{"formula": "pristine Cu(111)", "case": "surface Cu atom (bonded to 9 Cu, and to C of the adsorbate; 0.1 Å above the adsorbate-free surface's top heavy atom; one of 2 alike) beside intact adsorbed C2F4, coverage = 1.14/nm2", "xc": "r2SCAN ΔSCF on r2SCAN+rVV10 geometries", "remark": "its lab check passed, but had no case like this", "core-level Cu 2p3/2 binding energy (from the Fermi level, calibrated to one measured line) [eV]": 932.85, "core-level Cu 2p3/2 binding-energy shift (relative to the substrate's own line) [eV]": 0.05, "initial-state part of the Cu 2p3/2 shift (relative to the substrate's own line) [eV]": 0.35, "final-state (screening) part of the Cu 2p3/2 shift (relative to the substrate's own line) [eV]": -0.30}